Calculated properties

crystal	symmetry	functional	result
radium hafnium sulfide Ra2HfS4	#139	r2SCAN with spin–orbit coupling	valence spin splitting 0.00 meV; valence spin splitting coefficient α 0.00 eV Å; conduction spin splitting 0.00 meV; conduction spin splitting coefficient α 0.00 eV Å
GeAsSe	#12	r2SCAN with spin–orbit coupling	valence spin splitting 0.00 meV; valence spin splitting coefficient α 0.00 eV Å; conduction spin splitting 0.00 meV; conduction spin splitting coefficient α 0.00 eV Å
C7H7BrN2O	#4	r2SCAN with spin–orbit coupling	valence spin splitting 0.00 meV; conduction spin splitting 0.00 meV
SrTiV2O8	C2/m	r2SCAN with spin–orbit coupling	valence spin splitting 0.00 meV; valence spin splitting coefficient α 0.00 eV Å; conduction spin splitting 0.00 meV; conduction spin splitting coefficient α 0.00 eV Å